First-principles data

crystal  functional  remark  result
lone Zr ad-atom on Mo(100)  DFT-PBEsol  the same calculation in r2SCAN+rVV10 missed its lab check on barriers  lowest hopping diffusion barrier 0.809 eV
lone Ag ad-atom on Re(0001)  RPBE  the same calculation in r2SCAN+rVV10 missed its lab check on barriers  lowest hopping diffusion barrier 0.090 eV
single Re adatom on clean α-Al₂O₃(0001)  rev-vdW-DF2  the same calculation in r2SCAN+rVV10 missed its lab check on barriers  lowest hopping diffusion barrier 0.215 eV
one adsorbed Mo atom on a (111)-oriented Al substrate compressed by 1.5% along both in-plane directions  DFT-PBEsol  not checked against measurements; the search for paths was incomplete; a saddle lies slightly off the traced path; functionals disagree on its spin  lowest hopping diffusion barrier 0.089 eV; exchange-mechanism migration barrier of the adatom at the surface 0.572 eV
a single Mo adatom on one layer of pseudomorphic Ru on W(110)  RPBE  not checked against measurements; the clean slab's structure differs between functionals; the added element's arrangement is assumed  lowest hopping diffusion barrier 0.688 eV; exchange-mechanism migration barrier of the adatom at the surface 0.703 eV
Ir on 1L 1T-ZrS₂ (one adsorbed atom)  r2SCAN+rVV10  this method missed its lab check on barriers; the search for paths was incomplete  lowest hopping diffusion barrier 0.528 eV
a single Sn adatom on monolayer 1T-PtSe2  r2SCAN+rVV10  this method missed its lab check on barriers; relaxed in another spin state, of nearly the same energy; may depend on the cell and k-mesh  lowest hopping diffusion barrier 0.089 eV
one cobalt adatom on a 1×1 commensurate zinc overlayer two atomic layers thick on Cu(111)  DFT-PBEsol  not checked against measurements; the added element's arrangement is assumed  lowest hopping diffusion barrier 0.170 eV
a single B adatom on Zn(0001)  r2SCAN+rVV10  this method missed its lab check on barriers; the adatom is metastable, as it's lower once it enters or rearranges the surface; the adatom is partly embedded, or the surface buckles under it  lowest hopping diffusion barrier 0.288 eV
a single W adatom on Ru(0001) with Mo in a quarter of its top layer  RPBE  not checked against measurements; the added element's arrangement is assumed  lowest hopping diffusion barrier 1.032 eV
Mn_1 on clean TaC(100)  rev-vdW-DF2  the same calculation in r2SCAN+rVV10 missed its lab check on barriers  lowest hopping diffusion barrier 0.189 eV
a single Y adatom on bare NiSi(010), in the setting Pnma, whose b is the shortest axis  rev-vdW-DF2  the same calculation in r2SCAN+rVV10 missed its lab check on barriers; the adatom is metastable, as it's lower once it enters or rearranges the surface; it may sink or react before it hops; the thin slab distorts; the surface is metastable, as it has a lower form  lowest hopping diffusion barrier 1.300 eV